Simulation summary

Formula  Space group  System  Method  Result
CuAlBi  P6₃mc, #186  -  MS2  DOS within ~0.2 eV of EF 0.403 states/eV per atom
Mn₂Fe₂PdNi  P2/m, #10  -  vdW-DF-cx  DOS within ~0.2 eV of EF 1.000 states/eV per atom; spin polarization P close to the Fermi level -25.61 %; highest spin moment of any atom 3.271 Bohr magnetons
Mo₃Mn  Cmmm, #65  -  vdW-DF-cx  DOS within ~0.2 eV of EF 0.788 states/eV per atom; mean Fermi speed 4.645 10⁵ m/s; spin polarization P close to the Fermi level 23.58 %; highest spin moment of any atom 1.768 Bohr magnetons
LaAuSeTe  R3̄m, #166  -  GGA-PBEsol  DOS within ~0.2 eV of EF 0.038 states/eV per atom
La₂AsBi  R3̄m, #166  -  HSE  DOS within ~0.2 eV of EF 0.088 states/eV per atom; shear modulus (VRH average) 36.27 GPa; aggregate Young's modulus Y (VRH) 90.56 GPa; c11 103.9 GPa; c12 31.62 GPa; c13 43.46 GPa
Ti₂Se₃  R3̄c, #167  biaxially strained by +1% in the (0001) plane  DFT-LDA  DOS within ~0.2 eV of EF 0.768 states/eV per atom; strain-induced change in total energy 1.512 meV per atom; mean in-plane stress σ∥ (positive = tensile) 1.308 GPa
Zr2AgIn  P4/mmm  -  r²SCAN  DOS within ~0.2 eV of EF 0.787 states/eV per atom; mean Fermi speed 3.588 10⁵ m/s; directionally averaged bare plasma frequency 4.248 eV; ωp (basal plane) 4.636 eV; Drude plasma frequency for light polarized along c 3.340 eV; mean ρ0 × λ over crystal directions 12.86 10⁻¹⁶ Ω m²
YGe₂  I4/mmm, #139  -  HSE  DOS within ~0.2 eV of EF 0.291 states/eV per atom; mean Fermi speed 9.341 10⁵ m/s
Mg₃In  P6₃/mmc, #194  fixed Ti₃In cell  r²SCAN+SOC  DOS within ~0.2 eV of EF 0.387 states/eV per atom
TiNiIn  P6₃/mmc, #194  -  r²SCAN+rVV10  DOS within ~0.2 eV of EF 0.696 states/eV per atom
Sr2Au2GeSi  P4mm  -  HISS  DOS within ~0.2 eV of EF 0.445 states/eV per atom
ordered W₀.₅Mo₀.₅Pt  Pmmm, #47  fixed WMoRh₂ cell  LDA (VWN)  DOS within ~0.2 eV of EF 0.934 states/eV per atom
Ti₂VSi₃  Amm2, #38  biaxially strained by +1.6% in the (100) plane  WC  DOS within ~0.2 eV of EF 0.698 states/eV per atom
Ni₇Hg  Fm3̄m, #225  -  HSE  DOS within ~0.2 eV of EF 0.280 states/eV per atom; spin polarization P close to the Fermi level -6.99 %; highest spin moment of any atom 1.027 Bohr magnetons
palladium ditelluride (PdTe₂)  P3̄m1, #164  uniaxial strain ε = -1.5% along [0001]  r²SCAN  DOS within ~0.2 eV of EF 0.466 states/eV per atom; mean Fermi speed 6.565 10⁵ m/s; strain-induced change in total energy 0.800 meV per atom; applied uniaxial stress (σ > 0 for tension) -0.645 GPa
palladium monogermanide (PdGe)  R3̄m, #166  -  AM05  DOS within ~0.2 eV of EF 0.406 states/eV per atom; mean Fermi speed 8.796 10⁵ m/s
ZrVNi2Ge4  P4mm  on the lattice of ZrTiNi2Ge4  GGA-PBEsol  DOS within ~0.2 eV of EF 0.748 states/eV per atom; spin polarization P close to the Fermi level -9.06 %; highest spin moment of any atom 0.461 Bohr magnetons
dimolybdenum nitride (Mo₂N)  P3̄1m, #162  -  rMS-RPBEl  DOS within ~0.2 eV of EF 0.602 states/eV per atom
AuAg₂In  P4/mmm, #123  -  GGA-PBEsol  DOS within ~0.2 eV of EF 0.281 states/eV per atom; mean Fermi speed 12.06 10⁵ m/s; shear modulus (VRH average) 25.96 GPa; aggregate Young's modulus Y (VRH) 72.45 GPa; c11 136.9 GPa; c12 119.0 GPa
ZrCu2Ni2Ga  Imm2  -  vdW-DF  DOS within ~0.2 eV of EF 0.721 states/eV per atom
SrZn2  I41/amd  -  BLYP  DOS within ~0.2 eV of EF 0.766 states/eV per atom
TaVWRu  P4mm, #99  -  HSE  DOS within ~0.2 eV of EF 0.263 states/eV per atom; mean Fermi speed 4.270 10⁵ m/s
SrNiAuZn  R3m  -  HSE  DOS within ~0.2 eV of EF 0.365 states/eV per atom; mean Fermi speed 6.925 10⁵ m/s
TaTi₂W₃  Amm2, #38  -  r²SCAN+SOC  DOS within ~0.2 eV of EF 1.210 states/eV per atom